Simulation summary

Crystal & Space group & System & Theory & Remark & Result \\
\hline
S$_{2}$W & - & primary W recoil, 2H stacking, 6 S nearest neighbours, 0 K, 150-atom cell with r2SCAN+rVV10 lattice parameters, initial velocity roughly 3° from [10-10], at 65° to a bond, line of flight passing 1.4 Å from the W atom 2.8 Å ahead, individual trajectory for a 35.7 eV recoil & r2SCAN meta-GGA & not checked against measurements & stored energy of the relaxed damage 10.08 eV \\
GaP & F-43m, #216 & primary Ga recoil, [-1 -0.72 0.65] recoil in a 144-atom cell at 0 K, 4-fold P coordination, launched 11° from the vector to a bonded neighbour, initial line of flight passing 0.5 Å from the P atom 2.3 Å ahead & r2SCAN molecular dynamics & not checked against measurements & stored energy of the relaxed damage for a recoil energy of 17.2 eV 3.04 eV; stored energy of the relaxed damage for a recoil energy of 18.8 eV 7.55 eV; stored energy of the relaxed damage for a recoil energy of 20.6 eV 7.55 eV \\